{"formula": "MeSO3H adsorbed on dried amorphous SiO2, with strained, exposed Si and 1.4 free OH per nm²", "case": "coverage 0.69 per nm², reacted: split into CH3SO3 (on Si) and H (on O), 1 O-H bond opened", "xc": "r²SCAN+rVV10", "remark": "this method missed its lab check; one small patch, and a learned potential made the glass; the surface is metastable, as it has a lower form; other products may be lower", "E_ads for reactive adsorption from the gas phase (negative if exothermic) [eV]": -3.11}
{"formula": "SiHCl3 adsorbed on bare α-Al2O3(0001)", "case": "coverage 0.73 per nm², reacted: split into SiHCl2 (on Al and O) and Cl (on Al), 1 Si-Cl bond opened", "xc": "r²SCAN+rVV10", "remark": "not checked against measurements; other products may be lower", "E_ads for reactive adsorption from the gas phase (negative if exothermic) [eV]": -2.11}
{"formula": "trifluoroacetylacetone (enol) adsorbed on amorphous HfO2 with 6.7 OH per nm²", "case": "coverage 0.84 per nm², reacted: split into C5H4O2F3 (on Hf) and H (on O), 1 O-H bond opened", "xc": "HSE06-D3//r²SCAN+rVV10", "remark": "not checked against measurements; one small patch, and a learned potential made the glass; other products may be lower", "E_ads for reactive adsorption from the gas phase (negative if exothermic) [eV]": -1.95}
{"formula": "Cl2/Si(100)-(2×1)-Cl (one Cl bonded to each dimer atom)", "case": "coverage 0.85 per nm², reacted: split into 2 × Cl (on Si), 1 Cl-Cl bond opened", "xc": "HSE06-D3//r²SCAN+rVV10", "remark": "not checked against measurements; other products may be lower", "E_ads for reactive adsorption from the gas phase (negative if exothermic) [eV]": -1.53}
{"formula": "SiMe3Cl adsorbed on bare cubic TaN(100), distorted", "case": "coverage 0.65 per nm², reacted: split into SiC3H9 (on Ta) and Cl (on Ta), 1 Si-Cl bond opened", "xc": "vdW-DF2", "remark": "the same calculation in r2SCAN+rVV10 missed its lab check; the thin slab distorts; the surface is metastable, as it has a lower form; other products may be lower", "E_ads for reactive adsorption from the gas phase (negative if exothermic) [eV]": -1.69}
{"formula": "H2O on clean GaN(10-10)", "case": "coverage 1.01 per nm², reacted: split into OH (on Ga) and H (on N), 1 O-H bond opened", "xc": "r²SCAN+rVV10", "remark": "not checked against measurements", "E_ads for reactive adsorption from the gas phase (negative if exothermic) [eV]": -2.49}
{"formula": "SF4 on the bare p(2×2)-reconstructed Ge(100) surface with buckled dimers", "case": "coverage 0.78 per nm², reacted: split into SF2 (on Ge) and 2 × F (on Ge), 2 S-F bonds opened", "xc": "ωB97M-V//r²SCAN+rVV10", "remark": "the same calculation in r2SCAN+rVV10 missed its lab check; other products may be lower", "E_ads for reactive adsorption from the gas phase (negative if exothermic) [eV]": -3.12}
{"formula": "CH3COOH on the clean W(110) surface", "case": "coverage 0.88 per nm², reacted: split into C2H4O (on W) and O (on W), 1 C-O bond opened", "xc": "vdW-DF2", "remark": "the same calculation in r2SCAN+rVV10 missed its lab check; other products may be lower", "E_ads for reactive adsorption from the gas phase (negative if exothermic) [eV]": -1.96}